First-principles data

formula & space group & method & remark & enthalpy of formation [eV atom⁻¹] \\
\hline
Mn4HgSTe4 & R3m & MACE-MPA-0 (machine-learned potential) & not the ground state & -0.2 \\
GaGe$_{5}$ & P$\bar{3}$m1 & PET-MAD-S 1.6 (machine-learned potential) & doubtful: it relaxed to a cell whose proportions differ from the given one's by over 8% & 0.5 \\
Al$_{2}$InSbAs$_{2}$ & P3m1 & DFT-PBEsol & - & -0.2 \\
ScAt$_{3}$ & Cmcm & r2SCAN+D3(BJ) & - & -1.4 \\
GaRhSr$_{2}$N & P4/mmm & DFT-PBEsol & - & -0.5 \\
W2Cu & P-3m1 & BEEF-vdW & - & 0.3 \\
CuHfSc$_{4}$ & P4/mmm & r2SCAN+rVV10 & - & 0.0 \\
ZrPt8 & I4/mmm & PET-OMat-S (machine-learned potential) & - & -0.5 \\
Ba2SrCa & P4mm & optB88-vdW & - & 0.0 \\
Sn$_{2}$CGe & R3m & DFT-HSE06 & - & 0.7 \\
Bi$_{2}$Ca$_{2}$Ba & P$\bar{3}$m1 & DFT-PBEsol & - & -0.9 \\
K2TeO4 & I4/mmm & DFT-PBEsol & - & -1.4 \\
Bi$_{2}$LaO$_{4}$Br & P4/mmm & MACE-MPA-0 (machine-learned potential) & - & -2.1 \\
CaMgPd2Si2 & P-3m1 & MS2 & - & -0.6 \\
Cd$_{2}$Pb$_{4}$Se$_{5}$Te & P$\bar{3}$m1 & DFT-r2SCAN & - & -0.6 \\
Ag2ZnSiS2Te2 & C2 & DFT-PBEsol & - & -0.3 \\
Hg$_{2}$Cd$_{2}$SSe$_{3}$ & P3m1 & vdW-DF3-opt1 & - & -0.4 \\
SnHf4O9 & C2 & MACE-MPA-0 (machine-learned potential) & - & -3.2 \\
MgHg2ZnTe4 & R3m & PET-OMAD-S (machine-learned potential) & - & -0.4 \\
HfZrSb & C2/c & DFT-PBEsol & - & -0.6 \\
Pt$_{3}$K$_{2}$Te$_{4}$ & Fmmm & DFT-r2SCAN & - & -0.7 \\
AlGa$_{3}$PAs$_{3}$ & Pmm2 & DFT-PBEsol & - & -0.4 \\
HfWO4 & I41md & DFT-PBEsol & - & -2.6 \\
ScO$_{2}$ (scandium dioxide) & C2/m & DFT-PBEsol & - & -3.0 \\
ordered In$_{0.2}$Al$_{0.8}$N & Imm2 & DFT-HSE06 & doubtful: it includes the strain energy of another functional's geometry & -1.1 \\
Li$_{2}$KP & Fm$\bar{3}$m & PBEsol+D3 & - & -0.5 \\
In$_{2}$CuAgNi$_{2}$ & P3m1 & DFT-PBEsol & - & 0.0 \\
AlB$_{2}$As$_{2}$Sb & Imm2 & DFT-r2SCAN & - & 0.1 \\
KNaLiP & R3m & OFR2 & - & -0.4 \\
ZnAuHf & P$\bar{6}$m2 & MS0 & - & -0.5 \\
Ni$_{2}$Y$_{2}$Si & Immm & DFT-HSE06 & doubtful: it includes the strain energy of another functional's geometry & -0.7 \\
NbPt3 & P63/mmc & MACE-MPA-0 (machine-learned potential) & - & -0.7 \\